AM05 gives In8CoY2 in Cmmm, No. 65 a density of states within about 0.4 eV of the Fermi level of 0.421 states/eV per atom.
DFT (PBEsol) predicts that Sc2MgSe4 in P-42m, No. 111 has an energy of formation of -1.31 eV/atom.
DFT (PBEsol) gives a (11-20)-oriented Ga2Ni3Mn surface in P-3m1, No. 164 (8.1 Å thick layer) a net moment of 0.70 μB/atom.
DFT (r2SCAN) gives a (110)-oriented ZnCaBa surface in I4mm, No. 107 (13.6 Å thick layer) a work function of 2.58 eV.
DFT (LDA) gives neutral Va(Sb) in NiSb2 in Pa-3, No. 205 (24-atom host supercell, Ni-rich regime) (remark: doubtful: it includes the strain energy of another functional's geometry) a defect formation energy of 2.39 eV.
AM05 predicts that Zn5Cu4 in I4/mmm, No. 139 has a lowest optical phonon at the zone centre (negative if imaginary) of 109.2 cm⁻¹.
hybrid DFT (HSE06) gives Ga substituting for Si (site 2 of 2) in MoSi3C4 in Pmm2 (8.33% Ga) a density of states within about 0.4 eV of the Fermi level of 0.189 states/eV per atom.
DFT (r2SCAN) gives VTl3Se4 in I-43m, No. 217 a lattice constant a of 7.824 Å.
DFT (r2SCAN) predicts that Ca2AuO2Cl in R-3m has a bulk modulus of 66 GPa.
hybrid DFT (HSE06) predicts that Zn6Te5S in P31m, No. 157 has a theoretical band gap of 1.99 eV.
DFT (PBEsol) predicts that HgZnBeCdTe4 in I-4, No. 82 has an energy of formation of -0.31 eV/atom.
DFT (PBEsol) predicts that a (10-11)-oriented Ni3Pt3Ir surface in R-3, No. 148 (11.0 Å thick layer) has a density of states within about 0.2 eV of the Fermi level of 1.706 states/eV per atom, a spin polarisation near the Fermi level of -20.23 % and a largest spin moment on one atom of 0.631 μB.